First-principles data

PBEsol gives randomly distributed substitutional S on N sites in HfN (space group #225) (c = 2.9/100 per lattice site, or 6% relative to N sites only) a minimum S–S nearest-neighbor distance of 3.01 Å, a shortest S–N distance of 3.09 Å, a shortest S–Hf distance of 2.36 Å, a minimum N–N nearest-neighbor distance of 3.05 Å, a shortest N–Hf distance of 2.11 Å and a minimum Hf–Hf nearest-neighbor distance of 2.91 Å.
PBEsol gives randomly distributed substitutional S on C sites in TaC (space group #225) (c = 2.9/100 per lattice site, or 6% relative to C sites only) a minimum S–S nearest-neighbor distance of 2.88 Å, a shortest S–C distance of 3.01 Å, a shortest S–Ta distance of 2.35 Å, a minimum C–C nearest-neighbor distance of 3.00 Å, a shortest C–Ta distance of 2.03 Å and a minimum Ta–Ta nearest-neighbor distance of 2.82 Å.
PBEsol gives randomly distributed substitutional S on Al sites in AlRu (space group #221) (c = 6.1/100 per lattice site, or 12% relative to Al sites only) a minimum S–S nearest-neighbor distance of 3.08 Å, a shortest S–Al distance of 2.79 Å, a shortest S–Ru distance of 2.26 Å, a minimum Al–Al nearest-neighbor distance of 2.76 Å, a shortest Al–Ru distance of 2.42 Å and a minimum Ru–Ru nearest-neighbor distance of 2.73 Å.